First-principles data

Calculations on substitutional antimony on the germanium site in GeSi7 in C2/m (1 in every 6 substituted) with DFT-LDA (remark: doubtful: it includes the strain energy of another functional's geometry) yield a ΔE_sub of 1.01 eV. With GAM, we obtain for substitutional indium on the silicon site (13-fold site) in Zr5Si4 in P63/mcm (1 in every 16 substituted) (remark: doubtful: it includes the strain energy of another functional's geometry) a ΔE_sub of 2.03 eV.